Simulation summary

crystal	system	theory	remark	EB(W 4f7/2) (EF = 0, calibrated to one experimental line) [eV]	W 4f7/2 BE shift from the substrate signal [eV]
uncovered (110) face of tungsten	surface W atom (bonded to 10 W, and to O of the adsorbate; 0.1 Å above the adsorbate-free surface's top heavy atom) beside intact adsorbed EtOH, adsorption density 0.88 nm⁻²	RPBE ΔSCF on r²SCAN+rVV10 geometries	its lab check passed, but had no case like this	31.44	0.05